First-principles data

r2SCAN-D4//ωB97X-D3(BJ) run on vapor-phase conversion of TaBr5 and SiH2Cl2 into TaHBr4 and SiHBrCl2 by exchange of ligands (remark: not checked against measurements) finished: H(products) − H(reactants) at 298 K = 29.5 kJ/mol
scalar-relativistic r2SCAN run on an isolated pair of neutral Li and Os atoms, lowest electronic state found, positive if the Os end is positive finished: μ(R = 0.4 Å) = 1.25 D, μ(R = 0.45 Å) = 1.42 D, μ(R = 0.5 Å) = 1.58 D, μ(R = 0.6 Å) = 1.86 D, μ(R = 0.7 Å) = 1.98 D, μ(R = 0.8 Å) = 1.88 D
transition-state theory on ωB97M-V//PBE0-D3(BJ) run on the gas-phase reaction Nb(OEt)5 → NbH(OEt)4 + MeCHO (remark: not checked against measurements; the saddle lies below the separated products) finished: log10[k∞(200 °C)/s⁻¹] = -5.2, log10[k∞(300 °C)/s⁻¹] = -2.0, log10[k∞(400 °C)/s⁻¹] = 0.3
RPBE-D3//r2SCAN+rVV10 run on acetone adsorbed on Si0.5Ge0.5(100)-(2×1), with one H on each dimer atom, adsorbed as the whole molecule, 0.82 per square nanometre (remark: not checked against measurements; one random arrangement of the alloy; at best metastable, as a reacted form is lower in r2SCAN+rVV10) finished: adsorption energy E_ads (negative = exothermic) = -0.30 eV
LAK on r2SCAN geometries run on amorphous phase of In-Ga-Zn-O with 2:1:1 cation stoichiometry, O atom (neighbours Ga at 1.98 Å (which has 4 O), Zn at 2.02 Å (3 O), In at 2.17 Å (5 O), In at 2.25 Å (6 O); 2.52 Å from the defect) at an O vacancy (charge +1; the missing O was bonded to 2 In and 2 Zn; nearest metals Zn at 1.9 Å, Zn at 2.0 Å, In at 2.4 Å, In at 2.5 Å and Ga at 3.3 Å) (remark: a learned potential made the glass; it may ionize in a larger cell; this form is never the stable one in HSE06) finished: s-orbital spin population in the atom's PAW sphere = 0.009 electrons, p-electron spin moment of the atom within its PAW sphere = 0.036 electrons
HSE06 run on interstitial oxygen near the interface between amorphous HfO2 and the underlying amorphous In3GaZn2O8, 0.4 Å into the amorphous In3GaZn2O8 from interface 1, bonded to 1 Hf + 1 O + 2 Zn at charge 0, bonded to 2 In + 2 Zn at charge -2 (remark: one site in one model; not converged with the cell's size; this method missed its lab check) finished: effective correlation energy U_eff at charge state -1 = -1.00 eV
PBEsol on rescaled r2SCAN geometries run on an extra O atom in amorphous Ru70Ta30, in one cell, at the highest saddle of the easiest endless path, with nearby atoms Ru 1.99, Ru 2.03, Ru 2.04, Ta 2.16, Ta 2.65 Å away, without zero-point energy (remark: not checked against measurements; a most stable site has a host atom moved to another place, and a lower one may have been missed; for H in metallic glasses such barriers are mostly above the measured ones; a learned potential made the glass) finished: diffusion activation energy = 2.14 eV
transition-state theory on r2SCAN+rVV10 run on clean TiN(100), phenol adsorbed, surface cell area 1.16 nm² (remark: not checked against measurements) finished: k_B T² d ln k_des/dT for molecular desorption at 250 °C = 1.04 eV, log10 of the pre-exponential factor for molecular desorption in s⁻¹ at 250 °C = 17.3, decadic logarithm of the molecular desorption rate constant in s⁻¹ at 150 °C = 4.9, decadic logarithm of the molecular desorption rate constant in s⁻¹ at 250 °C = 7.3, decadic logarithm of the molecular desorption rate constant in s⁻¹ at 350 °C = 8.9, decadic logarithm of the molecular desorption rate constant in s⁻¹ at 450 °C = 10.0
r2SCAN-D4//ωB97X-D3(BJ) run on gas-phase dissociation InCl(OEt) → In(OEt) + Cl (remark: not checked against measurements) finished: D_0 = 2.26 eV
LAK on r2SCAN geometries run on R3m phase of InGaZnO4 with calcium impurities occupying 6.25% of the zinc lattice sites (7.7×10²⁰ per cm³), Ga/Zn layer-ordered crystal, periodic neutral dopants, pristine r2SCAN cell, no SOC (remark: not checked against measurements) finished: number of mobile carriers per dopant in the bands of the host = 0.00
r2SCAN ΔSCF on r2SCAN+rVV10 geometries run on β-Si3N4(0001) surface with 6.0 NH2 and 6.0 NH groups per nm², C atom (bonded to H, O and 2 C; one of 4 alike) of intact adsorbed Ti(OiPr)4, coverage 0.67 × 10¹⁴ cm⁻² (remark: its lab check passed, but had no case like this) finished: C 1s core-electron binding energy (CEBE) from the adsorbate-free substrate's vacuum level on a scale anchored to one measured line = 290.42 eV
LDA run on Ti-doped antipolar orthorhombic Pbca Hf0.5Zr0.5O2 with 6.25% of the cation sites occupied by Ti, in-plane cell vectors of the polar phase's (111) plane scaled by 0% biaxial strain, own orientation of lowest energy, one special quasi-random Hf15Zr15Ti2O64 cell (remark: not checked against measurements) finished: ΔE vs. polar Pca21 film = -13.4 meV per formula unit
RPBE on rescaled r2SCAN geometries run on Cu in Fm-3m, free-standing 1.24 nm thick (111) film, 6 atomic layers (remark: not checked against measurements) finished: formation energy per atom relative to the parent bulk crystal at 0 K = 0.133 eV atom⁻¹, excess energy per unit nominal surface area at 0 K = 1.09 J/m2
r²SCAN run on near-interfacial V_O in an amorphous Al2O3/InGaZn4O7 bilayer, both layers amorphous, 0.2 Å into the amorphous InGaZn4O7 from interface 2, total charge +2, reaction: H in the O vacancy + H on a nearby anion → the vacancy + H2 (remark: one path at one site in one model; not checked against measurements) finished: forward activation energy = 0.73 eV, reverse energy barrier = 0.87 eV, ΔE_rxn = -0.14 eV
r²SCAN run on V_O in a-In-Ga-Zn-O (In:Ga:Zn = 3:1:2), E_F at CBM, ½O2 as reference state, 168-atom structure no. 3 (remark: a learned potential made the glass; not checked against measurements; corrected for the glass's own relaxation) finished: formation plus migration energy for long-range diffusion, from the lowest-energy site, charge state +2 = 3.02 eV
RPBE//rev-vdW-DF2 run on CH2NCH2 on the mixed nickel/silicon-terminated NiSi (111) surface (remark: the same calculation in rev-vdW-DF2 missed its lab check) finished: formation energy referenced to gas-phase CH4, NH3 and H2 = 2.30 eV